Calculated properties

MACE-MPA-0+D3(BJ) (machine-learned potential) gives Ga2InO6Sc [R3] a transverse elastic wave velocity in the polycrystal of 3.561 km s⁻¹ and a Θ_D (elastic) of 532.8 K.

GFN1-xTB (tight binding) gives AlInGaAs3 [Cc] a transverse elastic wave velocity in the polycrystal of 2.071 km s⁻¹ and a Θ_D (elastic) of 241.0 K.

DFT-PBE gives ordered LaMg0.5Zn0.5 [P4/mmm] a transverse elastic wave velocity in the polycrystal of 2.048 km s⁻¹ and a Θ_D (elastic) of 221.2 K.

DFT-PBEsol gives AsS2SeTl3 [Cm] a transverse elastic wave velocity in the polycrystal of 1.135 km s⁻¹ and a Θ_D (elastic) of 127.2 K.

PET-MAD-S 1.6 (machine-learned potential) predicts that Y4P2SeS2 [P-42m] has a transverse elastic wave velocity in the polycrystal of 1.671 km s⁻¹ and a Θ_D (elastic) of 180.9 K.

Stillinger-Weber (force field) gives Zn4TeSe3 [P-43m] a transverse elastic wave velocity in the polycrystal of 2.479 km s⁻¹ and a Θ_D (elastic) of 284.6 K.

PET-OMat-S (machine-learned potential) predicts that Ag3Au2Pt [C2] has a transverse elastic wave velocity in the polycrystal of 1.432 km s⁻¹ and a Θ_D (elastic) of 186.2 K.

DFT-PBEsol predicts that ordered NaAgSe0.25S0.25Te0.5 [I4mm] has a transverse elastic wave velocity in the polycrystal of 1.696 km s⁻¹ and a Θ_D (elastic) of 200.2 K.

MACE-MPA-0 (machine-learned potential) predicts that Ge2N4OSSi2 [Cm] has a transverse elastic wave velocity in the polycrystal of 4.486 km s⁻¹ and a Θ_D (elastic) of 621.1 K.

MACE-MPA-0 (machine-learned potential) gives Ag3LiMg2 [P-3m1] a transverse elastic wave velocity in the polycrystal of 1.749 km s⁻¹ and a Θ_D (elastic) of 223.3 K.

PET-MAD-S 1.6 (machine-learned potential) predicts that ordered PdPtGe0.5Si1.5 [Pm] has a transverse elastic wave velocity in the polycrystal of 2.570 km s⁻¹ and a Θ_D (elastic) of 345.0 K.

DFT-PBEsol predicts that AlCuNi2 [Pmm2] has a transverse elastic wave velocity in the polycrystal of 3.063 km s⁻¹ and a Θ_D (elastic) of 454.3 K.

DFT-r2SCAN gives TaNbN2 [Pc] a transverse elastic wave velocity in the polycrystal of 4.714 km s⁻¹ and a Θ_D (elastic) of 700.6 K.

PET-OMAD-S (machine-learned potential) predicts that Au4Cu5Zn3 [P321] has a transverse elastic wave velocity in the polycrystal of 1.559 km s⁻¹ and a Θ_D (elastic) of 218.1 K.

DFT-PBE predicts that BiNa2O6Sb [R3] has a transverse elastic wave velocity in the polycrystal of 2.338 km s⁻¹ and a Θ_D (elastic) of 319.8 K.

GFN1-xTB (tight binding) predicts that Ge6PbSi [Amm2] has a transverse elastic wave velocity in the polycrystal of 2.216 km s⁻¹ and a Θ_D (elastic) of 248.7 K.

DFT-PBEsol predicts that Be3Zn3Se3Te2S [P31m] has a transverse elastic wave velocity in the polycrystal of 2.629 km s⁻¹ and a Θ_D (elastic) of 316.9 K.

GFN1-xTB (tight binding) predicts that ordered Si0.5Sn0.125Ge0.375 [P-43m] has a transverse elastic wave velocity in the polycrystal of 2.961 km s⁻¹ and a Θ_D (elastic) of 341.7 K.

PET-OMat-S (machine-learned potential) gives CuLi2MoO8W [P1] a transverse elastic wave velocity in the polycrystal of 2.860 km s⁻¹ and a Θ_D (elastic) of 422.9 K.

DFT (LDA) gives ordered Cs0.75K0.25Cl [Im-3m] a transverse elastic wave velocity in the polycrystal of 1.889 km s⁻¹ and a Θ_D (elastic) of 201.6 K.

MACE-MPA-0 (machine-learned potential) predicts that ordered Mg0.5Cd0.5Cu2SiSe4 [Pm] has a transverse elastic wave velocity in the polycrystal of 2.022 km s⁻¹ and a Θ_D (elastic) of 238.0 K.

DFT-PBEsol predicts that Al2GaN3 [Cmc2_1] has a transverse elastic wave velocity in the polycrystal of 5.187 km s⁻¹ and a Θ_D (elastic) of 777.1 K.

PET-OMAD-S (machine-learned potential) gives ordered Ta0.75Nb0.25 [Fm-3m] a transverse elastic wave velocity in the polycrystal of 1.239 km s⁻¹ and a Θ_D (elastic) of 161.2 K. When Ta0.75Nb0.25 (alloy, Im-3m) is measured, the Debye temperature is 260 K.

MACE-MPA-0 (machine-learned potential) predicts that ordered Al1.5In0.5S3 [R3] has a transverse elastic wave velocity in the polycrystal of 3.336 km s⁻¹ and a Θ_D (elastic) of 418.5 K.